{"formula": "In₃PAs₂", "sg": "C2, no. 5", "case": "C2-ordered, unlike-pair fraction 56%", "xc": "r2SCAN+D3(BJ)", "remark": "doubtful: it includes the strain energy of another functional's geometry", "E_form [eV per atom]": -0.4}
{"formula": "Ag2GeTe3", "sg": "Cc", "xc": "PBEsol", "E_form [eV per atom]": 0.0}